Computed values

Crystal; System; Functional; Remark; Shortest Ru-Ru bond distance [Å]; Longest Ru–Ru bond length [Å]; Ru–Cl(ads) bond length [Å]
(2×2)-O/Ru(0001) (0.25 ML, hcp hollow); "surface Ru atom (bonded to 9 Ru, and to Cl of the adsorbate; 1.2 Å below the adsorbate-free surface's top heavy atom; one of 5 alike) beside reacted TiCl4 (split into Cl3Ti (on O and Ru) and Cl (on Ru)), coverage 0.99 per nm²"; r²SCAN+rVV10; other products may be lower; 2.58; 2.72; 2.43